DFT-r2SCAN predicts that a single interstitial Ir atom in a-Zn2SiO4 (defect charge +1, energetically preferred site of each cell, arithmetic mean over cells) (remark: this method missed its lab check; a learned potential made the glass) has a distance from Ir to its nearest atom of 2.03 Å.
DFT-r2SCAN gives one excess Ir atom in organosilicate low-k dielectric (SiCOH) with 1/4 of bridges as CH2 (defect charge -1, energetically preferred site of each cell, arithmetic mean over cells) (remark: this method missed its lab check; the glass is a bond-switching model) a distance from Ir to its nearest atom of 1.92 Å.